Simulation summary

compound  case  method  remark  result
clean Cu(111) surface  reaction C8H17S* + H2O → OctSH + OH* at a full inhibitor layer of 1-octanethiol (bound by OctSH → C8H17S* + ½ H2; 6.1 per nm²), 1.48 nm² supercell  r2SCAN+rVV10  this method missed its lab check on layers' densities and losses; a higher saddle may lie on the way; a lower path may exist  transition-state energy (relative to the separated reactants) 1.14 eV; largest barrier from a minimum on the path itself 0.83 eV
H-covered Ru(0001) (1 ML, fcc sites)  reaction MoOCl4 → MoOCl3* + Cl*, cell footprint 1.01 nm², gas pressure set to 10 Pa  transition-state theory on r2SCAN+rVV10  this method missed its lab check on sticking probabilities; another reaction may be faster; crowded by its periodic images; the adsorbed molecule is an ion; the product can fall back, so it assumes a further step that takes 1 s; the saddle may be that of another motion  log10 of the net rate per site in s⁻¹, ignoring competing reactions (150 °C) -6.0; log10 of the net rate per site in s⁻¹, ignoring competing reactions (250 °C) -7.1; log10 of the net rate per site in s⁻¹, ignoring competing reactions (350 °C) -7.9; log10 of the net rate per site in s⁻¹, ignoring competing reactions (450 °C) -8.4
bare TiN(100)  H2 adsorbed on a full inhibitor layer of trimethoxy(phenyl)silane (bound by SiPh(OMe)3 → SiC8H11O2* + CH3O*; 1.1 per nm²), 1.78 nm² cell  r2SCAN+rVV10  -  change in the cell's dipole moment on adsorption (positive if its positive end points outward) 0.04 e Å; change in work function on adsorption -0.04 eV; zero-point correction to the adsorption energy 0.12 eV; harmonic entropy of adsorption (250 °C, 1 bar) -106 J/(mol K)
a-SiO2 slab with 4.1 surface OH per nm²  reaction O-[C3H9Si]* + Ni(dmap)2 → O-Ni(dmap)* + [C3H9Si]dmap (Ni(dmap)2 = bis(1-dimethylamino-2-propoxo)nickel) at a full inhibitor layer of (dimethylamino)trimethylsilane (bound by SiMe3(NMe2) + H* → SiC3H9* + C2H7N; 2.8 per nm²), 1.45 nm² supercell  HSE06-D3(BJ)//r2SCAN+rVV10  not checked against measurements; a higher saddle may lie on the way; crowded by its periodic images; one patch of a glass that a learned potential made; the slab has a lower form  activation barrier (from the adsorbed state) 2.76 eV
(0001) surface of wurtzite CoO bearing 5.7 bridging OH groups per square nanometre, representing cobalt native oxide  reaction O-H* + SiMe2(NMe2)2 → O-SiMe2(NMe2)* + HNMe2 (SiMe2(NMe2)2 = bis(dimethylamino)dimethylsilane), 1.40 nm² supercell  r2SCAN+rVV10  -  H-N distance at the transition state (a bond that the reaction forms) 1.05 Å; Si-O distance at the transition state (a bond that the reaction forms) 2.50 Å; O-H distance at the transition state (a bond that the reaction breaks) 1.78 Å; lower bound on the transition state's imaginary frequency 136 cm-1
clean W(110) surface  HfCl4 adsorbed on a full inhibitor layer of butanethiol (bound by BuSH → C4H9S* + ½ H2; 6.1 per nm²), less one molecule per cell,, cell footprint 1.48 nm², gas pressure set to 10 Pa  transition-state theory on rev-vdW-DF2//r2SCAN+rVV10  not checked against measurements; the reference layer relaxed to a lower form; with estimated vibrations  log10 of the equilibrium fractional coverage by the intact molecule, ignoring reactions (250 °C) -9.9
amorphous Si3N4 with surface densities of 4.3 NH2 and 4.3 NH per nm²  reaction C4H11O3Si* + H2O → Si(nBu)(OH)3 + OH* at a full inhibitor layer of butyltrihydroxysilane (bound by Si(nBu)(OH)3 + NH2* → SiC4H11O3* + NH3; 3.4 per nm²), 1.16 nm² supercell  rev-vdW-DF2//r2SCAN+rVV10  r2SCAN+rVV10 missed its lab check on layers' densities and losses; its edge-sharing tetrahedra may be unusually reactive; one patch of a glass that a learned potential made; the slab has a lower form  activation barrier (from the adsorbed state) 1.68 eV; transition-state energy (relative to the separated reactants) 1.20 eV; reaction energy (from the separated reactants to the adsorbed products) 0.17 eV; reaction energy (from the separated reactants to the separated products) 1.24 eV; desorption energy of the gaseous product 1.07 eV
distorted bare cubic TaN(100) surface  inhibitor layer of 3-hexyne (bound by hexyne → C6H9* + ½ H2), 1.54 nm² supercell  rev-vdW-DF2//r2SCAN+rVV10  r2SCAN+rVV10 missed its lab check on layers' densities and losses; its electronic state is in doubt  saturation coverage (until sites run out or further molecules gain over 1.5 eV less than the first) 3.2 molecules per nm²
a-HfO2 with 6.7 F/nm²  reaction MoO2Cl2 → MoO2Cl* + Cl* (with one of the surface's O pulled off it and onto the Mo in the product's settled form), 1.19 nm² supercell  optB88-vdW//r2SCAN+rVV10  r2SCAN+rVV10 missed its lab check on barriers; one patch of a glass that a learned potential made; the slab has a lower form  transition-state energy (relative to the separated reactants) -0.77 eV
amorphous WO3 with 4.1 OH per nm² (a model of tungsten's native oxide), carrying the product of O-H* + Ru(tmm)(CO)3 → O-Ru(CO)3(tmm·H)*  reaction Ru(CO)3(tmm·H)* + H2 → RuH(CO)3(tmm·H)* + H* (with that H on an atom that held the fragment), 1.46 nm² cell  optB88-vdW//r2SCAN+rVV10  not checked against measurements; a product has no bond to the surface, and might desorb; one patch of a glass that a learned potential made; other bonds change too  reaction energy (from the separated reactants to the adsorbed products, with the surface annealed) -0.11 eV
a-Al2O3 slab with 7.2 surface OH per nm²  reaction O-H* + WOCl4 → O-WOCl3* + HCl at a full inhibitor layer of (dimethylamino)trimethylsilane (bound by SiMe3(NMe2) + H* → SiC3H9* + C2H7N; 2.7 per nm²), less one molecule per cell,, 1.11 nm² supercell  r2SCAN+rVV10  one patch of a glass that a learned potential made; the slab has a lower form  Bader charge of the reacting O atom at the transition state -1.24 e; Bader charge of the reacting H atom at the transition state 0.50 e; Bader charge of the reacting W atom at the transition state 2.74 e; Bader charge of the reacting Cl atom at the transition state -0.54 e
model native oxide of Mo: a-MoO3, 4.1 OH nm⁻²  H2 adsorbed on a full inhibitor layer of ethanol (bound by EtOH + OH* → C2H5O* + H2O; 3.4 per nm²), 1.46 nm² supercell  transition-state theory on ωB97M-V//r2SCAN+rVV10  r2SCAN+rVV10 missed its lab check on layers' densities and losses; one patch of a glass that a learned potential made  log10 of the rate constant of molecular desorption in s⁻¹ (150 °C) 12.7; log10 of the rate constant of molecular desorption in s⁻¹ (250 °C) 13.0; log10 of the rate constant of molecular desorption in s⁻¹ (350 °C) 13.1; log10 of the rate constant of molecular desorption in s⁻¹ (450 °C) 13.2
clean Co(0001) surface  reaction C2H3O2* + H2 → AcOH + H* at a full inhibitor layer of acetic acid (bound by AcOH → C2H3O2* + ½ H2; 6.8 per nm²), cell footprint 1.47 nm², gas pressure set to 10 Pa  transition-state theory on rev-vdW-DF2//r2SCAN+rVV10  r2SCAN+rVV10 missed its lab check on layers' densities and losses; includes a rearrangement of the surface  Arrhenius activation energy of the reaction from the adsorbed state (250 °C) 0.10 eV; log10 of the rate constant of the reaction from the adsorbed state in s⁻¹ (250 °C) 12.1
2×1 reconstruction of Si(100) with one NH2 and one H coadsorbed on each dimer and NH2 at the same end of every dimer in a row  reaction [C4H9S]* + Hf(NMe2)4 → NMe2* + [C4H9S]Hf(NMe2)3 (Hf(NMe2)4 = tetrakis(dimethylamido)hafnium) at a full inhibitor layer of butanethiol (bound by BuSH + NH2* → C4H9S* + NH3; 3.4 per nm²), less one molecule per cell,, 1.18 nm² supercell  optB88-vdW//r2SCAN+rVV10  not checked against measurements; from a constrained structure, not a true saddle  transition-state energy (relative to the separated reactants) -0.10 eV; activation barrier (from the adsorbed state) 1.06 eV
a-InGaZnO4 slab with 6.9 surface OH per nm²  reaction O-H* + Ru(EtCp)2 → O-Ru(EtCp)* + EtCpH (Ru(EtCp)2 = bis(ethylcyclopentadienyl)ruthenium) at a full inhibitor layer of aniline (bound by aniline + OH* → C6H6N* + H2O; 4.3 per nm²), cell footprint 1.16 nm², gas pressure set to 10 Pa  transition-state theory on optB88-vdW//r2SCAN+rVV10  not checked against measurements; a higher saddle may lie on the way; one patch of a glass that a learned potential made; the slab has a lower form; with estimated vibrations  log10 of the net rate per site in s⁻¹, ignoring competing reactions (150 °C) -35.5; log10 of the net rate per site in s⁻¹, ignoring competing reactions (250 °C) -29.0; log10 of the net rate per site in s⁻¹, ignoring competing reactions (350 °C) -24.6
disordered RuO2 layer on Ru(0001), with 3.8 OH per nm² (a model of ruthenium's native oxide)  tricarbonyl(trimethylenemethane)ruthenium adsorbed on a full inhibitor layer of pyridine (bound by pyridine → pyridine*; 1.9 per nm²), 1.57 nm² cell  transition-state theory on r2SCAN+rVV10  not checked against measurements; one patch of a glass that a learned potential made; the reference layer relaxed to a lower form; with estimated vibrations  Arrhenius activation energy of molecular desorption (250 °C) 0.97 eV; log10 of the prefactor of molecular desorption in s⁻¹ (250 °C) 17.6; log10 of the rate constant of molecular desorption in s⁻¹ (150 °C) 6.0; log10 of the rate constant of molecular desorption in s⁻¹ (250 °C) 8.2; log10 of the rate constant of molecular desorption in s⁻¹ (350 °C) 9.7
clean Ir(111) surface  reaction Ru(tmm)(CO)3 → C7H5O3Ru* + H* (by C-H scission; Ru(tmm)(CO)3 = tricarbonyl(trimethylenemethane)ruthenium) at a full inhibitor layer of aniline (bound by aniline → aniline*; 1.3 per nm²), less one molecule per cell,, cell footprint 1.59 nm², gas pressure set to 10 Pa  transition-state theory on rev-vdW-DF2//r2SCAN+rVV10  not checked against measurements; with estimated vibrations  Arrhenius activation energy of the reaction from the adsorbed state (250 °C) 0.07 eV; log10 of the rate constant of the reaction from the adsorbed state in s⁻¹ (250 °C) 12.4; log10 of the reverse rate constant in s⁻¹ (250 °C) 9.4; log10 of the reaction probability per collision (250 °C) 0.0
bare Pt(111)  reaction C6H17N2Si* → CH2* + C5H15N2Si* at a full inhibitor layer of bis(dimethylamino)dimethylsilane (bound by SiMe2(NMe2)2 → SiC6H17N2* + ½ H2; 1.2 per nm²), 1.67 nm² cell  rev-vdW-DF2//r2SCAN+rVV10  r2SCAN+rVV10 missed its lab check on layers' densities and losses; the products may lie far above their lowest places  reaction energy (to the adsorbed products) 0.03 eV